C2HCl5 in Pnma, +1.6% uniaxial strain along [001]
functional: rVV10
volume: 20.7 A^3/atom

SiGe in P3m1
functional: HSE06
volume: 21.4 A^3/atom